Compound & Symmetry & Case & Method & Theoretical bandgap [eV] \\
\hline
ZrNb2Te6 & C2/m & sheet, 1 layer & HSEsol & 0.00 \\